DFT-HSE06 gives PtMo2O8 (Pnnm) a magnetization M of 0.00 μB/atom.
DFT-r2SCAN gives Li3Cu4O8 (P-1, #2) (remark: the magnetic order is undecided) a magnetization M of 0.07 μB/atom.